Q: What does DFT (PBEsol) give for the (11-20) surface of Ga3PAsSb (P3m1) (8.1 Å film)?
A: The surface energy is 0.58 J m-2.

Q: What does DFT (PBE) give for the (11-20) surface of Pb4S3Se (R-3m) (4.3 Å film)?
A: The E_vac − E_CBM is 3.09 eV.

Q: What does DFT (PBEsol) give for a (100)-oriented surface of B27 TiSi (9.8 Å thick layer) (remark: doubtful: it includes the strain energy of another functional's geometry)?
A: The surface energy is 2.54 J m-2.

Q: What does DFT (PBEsol) give for a slab cut parallel to the (100) plane of HfO2 (t ≈ 7 Å, outermost O atoms replaced with Se)?
A: The E_vac − EF is 3.98 eV.